First-principles data

Within r²SCAN, Ti3TaIn2 (P4/mmm) is found to have a density of states within about 0.4 eV of the Fermi level of 0.793 states/eV per atom.

A neutral missing titanium atom (next to 5 Nb and 5 Ti) in Ti3Nb2 (I4/mmm, No. 139) (25-atom supercell) was studied in r²SCAN, where its density of states within about 0.4 eV of the Fermi level equals 1.300 states/eV per atom.

A neutral Ge vacancy (9-fold site) in Hf2TiNi4Ge4 (Immm) (33-atom cell) was studied in HSE12, where its density of states within about 0.4 eV of the Fermi level equals 0.218 states/eV per atom.

A neutral selenium interstitial in Ta3MoS6Se2 (Imm2, No. 44) (24-atom supercell) was studied in rVV10, where its density of states within about 0.4 eV of the Fermi level equals 0.384 states/eV per atom.

Zinc at the silver position (site 6 of 8) in Ag8CuIn5 (P3m1, No. 156) (Zn doping level: 12.5%) was studied in PBEsol+D3(BJ), where its density of states within about 0.4 eV of the Fermi level equals 0.330 states/eV per atom.

Within HISS, V2MoAu (P4/mmm, No. 123) is found to have a density of states within about 0.4 eV of the Fermi level of 0.802 states/eV per atom.

A substitutional gallium impurity in fcc nickel (1 out of 27) was studied in HISS (remark: doubtful: the cells may be in different spin or electronic states, so their differences needn't come from the stated change), where its density of states within about 0.4 eV of the Fermi level equals 0.265 states/eV per atom, its spin polarisation near the Fermi level equals -22.74 %, its net spin moment of the cell equals 22.25 μB and its largest spin moment on one atom equals 1.105 μB.

Within DFT-LDA, tantalum at the vanadium position (site 1 of 2) in ZrV2SnSe8 (P2/m, No. 10) (1 out of 4) is found to have a density of states within about 0.4 eV of the Fermi level of 0.551 states/eV per atom, a spin polarisation near the Fermi level of 47.22 %, a net spin moment of the cell of 3.53 μB and a largest spin moment on one atom of 1.738 μB.

As substituting for Ge (site 1 of 3) in ZrTiNi2Ge4 (P4mm) (1 in 16) was studied in BEEF-vdW, where its density of states within about 0.4 eV of the Fermi level equals 0.687 states/eV per atom.

Carbon at the nitrogen position in V3Ga2N (P4_132, No. 213) (C doping level: 25%) was studied in HISS, where its density of states within about 0.4 eV of the Fermi level equals 0.338 states/eV per atom.

Ca4Mg2CoRh3 (C2, No. 5) was studied in GGA-PBEsol, where its density of states within about 0.4 eV of the Fermi level equals 0.736 states/eV per atom, its spin polarisation near the Fermi level equals -28.38 %, its shear modulus (Hill average) equals 27.68 GPa, its Young's modulus (Hill average) equals 72.46 GPa, its highest zone-centre vibration of the computed cell equals 297.5 cm⁻¹ and its largest spin moment on one atom equals 1.088 μB.

Within OFR2, bromine at the sulfur position in TiS (titanium monosulfide) (P-6m2, No. 187) (1 out of 18) is found to have a density of states within about 0.4 eV of the Fermi level of 0.341 states/eV per atom.

The (11-20) surface of Sc2SeS (P63/mmc) (7.3 Å film) was studied in HSE, where its density of states within about 0.4 eV of the Fermi level equals 0.458 states/eV per atom.

Cobalt at the nickel position (12-fold site) in Ni5InP (P4/mmm, No. 123) (1 out of 20) was studied in r²SCAN, where its density of states within about 0.4 eV of the Fermi level equals 0.556 states/eV per atom.

Ge substituting for Ga in NiGaSn (F-43m) (1 in 8) was studied in r²SCAN, where its density of states within about 0.4 eV of the Fermi level equals 0.337 states/eV per atom.

Within GGA-PBEsol, a neutral Zn vacancy in Ni3Zn (I4/mmm) (32-atom cell) is found to have a density of states within about 0.4 eV of the Fermi level of 1.241 states/eV per atom, a spin polarisation near the Fermi level of -35.55 %, a net spin moment of the cell of 8.847 μB and a largest spin moment on one atom of 0.479 μB.

ScPd8 (C2/m) was studied in SOGGA, where its density of states within about 0.4 eV of the Fermi level equals 1.001 states/eV per atom.

A neutral bismuth antisite on the indium site (next to 4 Ag, 3 Bi and 8 In) in Ag2In3Bi (Fmm2, No. 42) (36-atom supercell) was studied in r²SCAN+rVV10, where its density of states within about 0.4 eV of the Fermi level equals 0.389 states/eV per atom.

Iron at the rhodium position (next to 12 Rh) in TaRh7 (Fm-3m, No. 225) (1 out of 28) was studied in r²SCAN+rVV10, where its density of states within about 0.4 eV of the Fermi level equals 0.952 states/eV per atom, its spin polarisation near the Fermi level equals -3.41 % and its largest spin moment on one atom equals 3.346 μB.

Ta substituting for Hf in HfCrSi (Pnma) (1 in 8) was studied in MS1, where its density of states within about 0.4 eV of the Fermi level equals 0.527 states/eV per atom.

Within HSE, lithium at the palladium position (5-fold site) in Ca2RhPd3Ge4 (P-4m2, No. 115) (Li doping level: 16.7%) is found to have a density of states within about 0.4 eV of the Fermi level of 0.336 states/eV per atom.

Neutral neon at an interstitial site in Pd2SnSe3 (P-3, No. 147) (36-atom supercell) was studied in GGA-PBEsol, where its density of states within about 0.4 eV of the Fermi level equals 0.469 states/eV per atom.

ZrTiCoGe (Pmc2_1, No. 26) was studied in DFT-LDA, where its density of states within about 0.4 eV of the Fermi level equals 0.907 states/eV per atom.

Within DFT-LDA, a neutral missing platinum atom (site 3 of 3) in Pt5NiCu6 (Immm, No. 71) (36-atom supercell) is found to have a density of states within about 0.4 eV of the Fermi level of 1.192 states/eV per atom.

Within r²SCAN+SOC, a neutral Pt vacancy (site 1 of 2) in CaPt2 (P63/mmc) (36-atom cell) is found to have a density of states within about 0.4 eV of the Fermi level of 0.511 states/eV per atom.

Within MS2, MgIn2 (I4/mmm, No. 139) is found to have a density of states within about 0.4 eV of the Fermi level of 0.427 states/eV per atom.

Within r²SCAN, YZr3Cu2 (P4mm, No. 99) is found to have a density of states within about 0.4 eV of the Fermi level of 0.871 states/eV per atom, a shear modulus (Hill average) of 40.30 GPa, a Young's modulus (Hill average) of 105.7 GPa, an elastic constant C11 of 148.9 GPa, an elastic constant C12 of 52.52 GPa and an elastic constant C13 of 75.52 GPa.

Within r²SCAN, a neutral missing zirconium atom (site 1 of 2) in Hf4Zr3N7 (C2/m, No. 12) (42-atom supercell) is found to have a density of states within about 0.4 eV of the Fermi level of 0.280 states/eV per atom.

Within BEEF-vdW, Sc substituting for Zr in MgZr2 (C2/m) (1 in 24) is found to have a density of states within about 0.4 eV of the Fermi level of 0.874 states/eV per atom.

Within r²SCAN, HfTiNi2Ge4 (P4mm, No. 99) is found to have a density of states within about 0.4 eV of the Fermi level of 0.639 states/eV per atom.

Within EV93, a neutral Cu interstitial in ScCu6O8 (Fm-3m) (60-atom cell) is found to have a density of states within about 0.4 eV of the Fermi level of 0.445 states/eV per atom.

Within PBEsol+SOC, SrCaPt8B2 (P6/mmm, No. 191) is found to have a density of states within about 0.4 eV of the Fermi level of 0.518 states/eV per atom.